Crystal; Space group; Case; Method; Remark; Result
alpha-quartz silica; P3₂21, No. 154; nearest-neighbor S_O–V_Si pair, charge +1, spin 1/2, about C1 symmetry, nucleus: O with 2 Si at 1.61 to 1.62 Å, 3.5 Å from the atom with the most spin; PBEsol on HSE06 geometries; this charge is never the stable one; "isotropic ¹⁷O hyperfine constant A_iso -8.35 MHz; uniaxial hyperfine constant b of the oxygen-17 nucleus (A∥ = a + 2b) -0.92 MHz; ¹⁷O nuclear quadrupole coupling e²Qq/h -5.17 MHz; spin-up minus spin-down electron count in the atom's Voronoi cell 0.015 electrons"
monoclinic zirconium dioxide; P2₁/c, No. 14; nearest-neighbor Si_Zr–Ti_Zr pair, charge -1, spin 1/2, about C1 symmetry, nucleus: O with 1 Si at 1.65 Å, 1 Ti at 2.03 Å and 1 Zr at 2.10 Å, 2.03 Å from the atom with the most spin; r2SCAN on HSE06 geometries; in a test radical the isotropic part was over 25% off the all-electron value; "isotropic ¹⁷O hyperfine constant A_iso 2.66 MHz; uniaxial hyperfine constant b of the oxygen-17 nucleus (A∥ = a + 2b) -0.99 MHz"
θ-aluminum oxide; C2/m, No. 12; nearest-neighbor Ga_Al–N_O pair, charge 0, spin 1/2, on the Al site with 4 O at a mean 1.77 Å and the O site with 3 Al at a mean 1.79 Å, about C1 symmetry, nucleus: O with 3 Al at 1.76 to 1.89 Å, 2.6 Å from the atom with the most spin; PBEsol on HSE06 geometries; -; "isotropic ¹⁷O hyperfine constant A_iso -19.1 MHz; uniaxial hyperfine constant b of the oxygen-17 nucleus (A∥ = a + 2b) -13.2 MHz; ¹⁷O nuclear quadrupole coupling e²Qq/h 2.45 MHz; spin-up minus spin-down electron count in the atom's Voronoi cell 0.080 electrons"
HfZrO4; Pc; Sc on Hf's site next to Sr on Hf's site, polar orthorhombic phase, Hf and Zr in alternate (001) planes, charge 0, spin 1/2, about C1 symmetry, nucleus: O with 1 O at 2.08 Å, 1 Hf at 2.10 Å, 1 Zr at 2.12 Å and 1 Sr at 2.32 Å, with the most spin; r2SCAN on HSE06 geometries; "a lower, rearranged state exists; in a test radical the isotropic part was over 25% off the all-electron value"; "isotropic ¹⁷O hyperfine constant A_iso -87.5 MHz; uniaxial hyperfine constant b of the oxygen-17 nucleus (A∥ = a + 2b) -92.4 MHz"
zircon-type hafnium silicate; -; nearest-neighbor La_Hf–P_Si pair, charge +1, spin 1/2, about C2v symmetry, nucleus: O with 1 Si at 1.61 Å and 2 Hf at 2.09 to 2.34 Å, 4.18 Å from the atom with the most spin, mean of 2 alike; r2SCAN on HSE06 geometries; "not a gapped ground state in this method; in a test radical the isotropic part was over 25% off the all-electron value"; "isotropic ¹⁷O hyperfine constant A_iso -8.30 MHz; uniaxial hyperfine constant b of the oxygen-17 nucleus (A∥ = a + 2b) -9.52 MHz"
MgO; Fm-3m; Cr on Mg's site, charge +2, spin 1, about C2h symmetry, nucleus: O with 1 Cr at 1.92 Å and 5 Mg at 2.14 to 2.35 Å, 1.92 Å from the atom with the most spin, mean of 4 alike; r2SCAN on HSE06 geometries; in a test radical the isotropic part was over 25% off the all-electron value; "isotropic ¹⁷O hyperfine constant A_iso 0.00 MHz; uniaxial hyperfine constant b of the oxygen-17 nucleus (A∥ = a + 2b) -3.95 MHz"
baddeleyite-type hafnia; -; nearest-neighbor W_Hf–V_O pair, charge +2, spin 1, on the O site with 3 Hf at a mean 2.08 Å, about C1 symmetry, nucleus: O with 1 W at 2.02 Å and 3 Hf at 2.19 to 2.32 Å, 2.02 Å from the atom with the most spin; PBEsol on HSE06 geometries; -; "isotropic ¹⁷O hyperfine constant A_iso -3.98 MHz; uniaxial hyperfine constant b of the oxygen-17 nucleus (A∥ = a + 2b) 2.65 MHz; ¹⁷O nuclear quadrupole coupling e²Qq/h -2.56 MHz; spin-up minus spin-down electron count in the atom's Voronoi cell 0.076 electrons"
wurtzite zinc oxide; -; nearest-neighbor Cu_Zn–S_O pair, charge +2, spin 1/2, about C1 symmetry, nucleus: O with 4 Zn at 1.94 to 1.99 Å, 5.43 Å from the atom with the most spin; HSE06; -; "isotropic ¹⁷O hyperfine constant A_iso -5.66 MHz; uniaxial hyperfine constant b of the oxygen-17 nucleus (A∥ = a + 2b) -1.83 MHz; ¹⁷O nuclear quadrupole coupling e²Qq/h -0.80 MHz; quadrupolar asymmetry parameter ηQ 0.37; spin-up minus spin-down electron count in the atom's Voronoi cell 0.011 electrons; site-projected net spin of s character (PAW sphere) 0.001 electrons"
hexagonal lanthana; -; Cu_La center, charge -1, spin 1/2, about Cs symmetry, nucleus: O with 1 Cu at 2.05 Å and 3 La at 2.35 to 2.38 Å, 2.05 Å from the atom with the most spin; PBEsol on HSE06 geometries; -; "isotropic ¹⁷O hyperfine constant A_iso -39.5 MHz; uniaxial hyperfine constant b of the oxygen-17 nucleus (A∥ = a + 2b) -18.0 MHz; ¹⁷O nuclear quadrupole coupling e²Qq/h -3.68 MHz; spin-up minus spin-down electron count in the atom's Voronoi cell 0.117 electrons"
monoclinic gallium(III) oxide; -; Sb_Ga center, charge +1, spin 1/2, on the Ga site with 6 O at a mean 2.00 Å, about Cs symmetry, nucleus: O with 2 Ga at 1.86 to 1.99 Å and 1 Sb at 2.05 Å, 2.05 Å from the atom with the most spin, mean of 2 alike; r2SCAN on HSE06 geometries; "this charge is never the stable one; in a test radical the isotropic part was over 25% off the all-electron value"; "isotropic ¹⁷O hyperfine constant A_iso -108 MHz; uniaxial hyperfine constant b of the oxygen-17 nucleus (A∥ = a + 2b) -15.0 MHz"
hexagonal germania; -; nearest-neighbor F_O–V_O pair, charge 0, spin 1/2, about C1 symmetry, nucleus: O with 2 Ge at 1.73 to 1.78 Å, 1.78 Å from the atom with the most spin, the higher in isotropic coupling's size of 2 such; DD-PBE0 on HSE06 geometries; this charge is never the stable one; "isotropic ¹⁷O hyperfine constant A_iso -59.6 MHz; uniaxial hyperfine constant b of the oxygen-17 nucleus (A∥ = a + 2b) -12.1 MHz; ¹⁷O nuclear quadrupole coupling e²Qq/h -7.22 MHz; spin-up minus spin-down electron count in the atom's Voronoi cell 0.072 electrons"
rutile TiO2; P42/mnm; Ga on Ti's site next to a vacancy of O, charge 0, spin 1/2, about C1 symmetry, nucleus: O with 3 Ti at 1.85 to 2.02 Å, 2.02 Å from the atom with the most spin; r2SCAN on HSE06 geometries; "the defect's images may have set the spin's place; in a test radical the isotropic part was over 25% off the all-electron value"; "isotropic ¹⁷O hyperfine constant A_iso 4.10 MHz; uniaxial hyperfine constant b of the oxygen-17 nucleus (A∥ = a + 2b) -2.22 MHz"
cubic yttria; -; Zr_Y center, charge 0, spin 1/2, on the Y site with 6 O at a mean 2.28 Å, about C3 symmetry, nucleus: O with 4 Y at 2.24 to 2.31 Å, 4.09 Å from the atom with the most spin, mean of 3 alike; PBEsol on HSE06 geometries; -; "isotropic ¹⁷O hyperfine constant A_iso -8.59 MHz; uniaxial hyperfine constant b of the oxygen-17 nucleus (A∥ = a + 2b) -1.78 MHz; ¹⁷O nuclear quadrupole coupling e²Qq/h -0.80 MHz; spin-up minus spin-down electron count in the atom's Voronoi cell 0.037 electrons"